Calculated properties

[PBEsol] orthorhombic CaScCuTe₃ (Cmcm, #63): shear modulus (Hill average) = 15.39 GPa, Young's modulus (Hill average) = 41.71 GPa, Poisson's ratio (Hill average) = 0.355, longitudinal speed of sound in a polycrystal = 3.442 km/s, transverse speed of sound in a polycrystal = 1.632 km/s, elastic Debye temperature = 185.9 K